Computed values

NbSe2H [R3m] by PBEsol+DMFT -> largest lasting moment of a d shell in the paramagnet 0.046 μB, largest instantaneous moment of a d shell 1.663 μB